Calculations on wurtzite InN with PBE yield a bulk modulus of 120 GPa. Experiment gives InN (P63mc) a bulk modulus of 139 GPa (wurtzite, X-ray).
With PBEsol, we obtain for CoPd in #166 (+2.25% uniaxial deformation along [0001]) a calculated band gap of 0.00 eV. In experiments on unstrained Pd0.5Co0.5 (alloy), the band gap is 0 eV (metallic, no gap).